First-principles data

Formula	System	Method	Remark	Result
α-cristobalite SiO2(101) surface with 4.9 single silanols/nm²	etch step (*O)SiF3 + NH3(g) → *OH + SiF3(NH2)(g) (NH3 breaking the last Si-O back bond; once the site has reacted with 2 HF), A_cell = 1.63 nm²	rev-vdW-DF2//r²SCAN+rVV10	r2SCAN+rVV10 missed its lab check on barriers; a higher saddle may lie on the way; a lower path may exist	activation barrier relative to the adsorbed reactants 1.43 eV; transition-state energy minus the sum of the isolated reactant energies 0.52 eV; transition-state energy relative to the adsorbed products 0.62 eV; max(E_later − E_earlier) over all pairs of states on the reaction pathway, desorption included 1.48 eV
clean TiN(100) surface	bis(ethylcyclopentadienyl)ruthenium adsorbed on a full inhibitor layer of pyridine (bound by pyridine → C5H4N* + ½ H2; 4.5 per nm²), less one molecule per cell,, supercell area 1.78 nm², p_gas = 10 Pa	transition-state theory on rev-vdW-DF2//r²SCAN+rVV10	not checked against measurements; its electronic state is in doubt; with estimated vibrations	log10 θeq of the intact molecule at 250 °C, neglecting reactions -9.7
an isolated pair of neutral Mn atoms	lowest electronic state found, head-on collision, by centre-of-mass energy	scalar-relativistic ωB97M-V	not checked against measurements	r_min at 3000 eV 0.3501 angstrom
*CoCl2 + *H → *CoCl + *HCl on the mixed Al/Co-terminated CoAl(110) surface	-	harmonic transition-state theory on r²SCAN+rVV10//rev-vdW-DF2	the same calculation in rev-vdW-DF2 missed its lab check on barriers; the energy of spin polarization is rev-vdW-DF2's; the program warned about an electronic state; may be too high, as its change with spin is borrowed; the slab's lower magnetic state isn't used	200 °C forward rate constant per site at unit coverages, log10(k/s⁻¹) -13.1; 300 °C forward rate constant per site at unit coverages, log10(k/s⁻¹) -8.3; 400 °C forward rate constant per site at unit coverages, log10(k/s⁻¹) -4.9; lg(k_rev/s⁻¹) at 300 °C, site-normalised, unit coverages 6.5